DFT results

formula; symmetry; system; method; remark; surface energy per unit area [J/m²]
HfSi3Ta4 (101); I4/mcm; 9.0 Å thin film; r²SCAN+SOC; doubtful: it includes the strain energy of another functional's geometry; 2.06